DFT results

The reaction SiH3(NSi2H6) → SiH2(NSi2H6)* + H* on W(110) (clean surface) (in-plane cell area 1.13 nm²) was studied in r²SCAN+rVV10, where its Si–H separation at the saddle point for the bond that breaks equals 1.90 angstrom, its TS imaginary frequency (lower bound) equals 291 cm^-1 and its ΔZPE‡ relative to the separated reactants equals -0.16 eV.

The reaction C4H12NSi* + H2 → C4H13NSi + H* at a full inhibitor layer of bis(dimethylamino)dimethylsilane (bound by SiMe2(NMe2)2 + H* → SiC4H12N* + C2H7N; 1.8 per nm²) on amorphous Al<sub>2</sub>O<sub>3</sub> surface with an OH density of 7.2 nm⁻² (in-plane cell area 1.11 nm²) was studied in r²SCAN+rVV10 (remark: one patch of a glass that a learned potential made; the slab has a lower form), where its d<sub>TS</sub>(Si–H) of the bond formed in the reaction equals 1.76 angstrom, its d<sub>TS</sub>(H–O) of the bond formed in the reaction equals 1.08 angstrom, its H-H distance at the transition state, for a bond that the reaction breaks equals 1.19 angstrom, its Si–O separation at the saddle point for the bond that breaks equals 1.80 angstrom and its TS imaginary frequency (lower bound) equals 691 cm^-1.

The reaction Si2H5* → SiH* + SiH4(g) (elimination from an adsorbed fragment; the group's SiH3 leaves with one of its own H atoms) at two bonded surface atoms (Ge-Si2H5 and Ge-H) on Ge(110) surface with its remaining dangling bonds terminated by H (in-plane supercell area 1.36 nm²) was studied in r²SCAN+rVV10, where its d(Si–H) at the TS (bond formed) equals 1.52 angstrom, its TS bond length of the Si–Si bond that is cleaved equals 2.92 angstrom, its transition-state interatomic distance of the Si–H bond broken in the reaction equals 1.97 angstrom and its lower limit of the transition-state imaginary frequency equals 59 cm^-1.

Within r²SCAN+rVV10, the reaction Si2H5* + H* → SiH2* + SiH4(g) (elimination from an adsorbed fragment; the group's SiH3 leaves with the other site's H) at neighbouring atoms of two dimers in one row (Si-Si2H5 and Si-H) on otherwise H-passivated Si(001)-2×1 surface (in-plane supercell area 2.36 nm²) is found to have a d(Si–H) at the TS (bond formed) of 1.53 angstrom, a TS bond length of the Si–Si bond that is cleaved of 2.93 angstrom, a transition-state interatomic distance of the Si–H bond broken in the reaction of 2.35 angstrom and a lower limit of the transition-state imaginary frequency of 341 cm^-1.

Within r²SCAN+rVV10, the reaction SiH2(NEt2)2 → SiH(NEt2)2* + H* (SiH2(NEt2)2 = bis(diethylamino)silane) on bare Cu(111) (1.48 nm² cell) is found to have a Si–H separation at the saddle point for the bond that breaks of 1.99 angstrom, a TS imaginary frequency (lower bound) of 587 cm^-1 and a ΔZPE‡ relative to the separated reactants of -0.11 eV.

Within r²SCAN+rVV10, the etch step (*Si)SiCl3 + H(g) → *Si• + SiHCl3(g) (H• breaking the last Si-Si back bond; once the site has reacted with 2 Cl2) on Si0.5Ge0.5(100)-(2×1), with one Cl on each dimer atom (1.22 nm² cell) (remark: includes the strain of a crowded layer; one random arrangement of the alloy; the saddle covers only part of the step) is found to have a Si-H separation at the saddle point (bond formed in the reaction) of 1.95 angstrom, a Si-Si distance at the transition state, a bond that the reaction breaks of 2.49 angstrom and a lower limit of the imaginary vibrational frequency at the transition state of 315 cm^-1.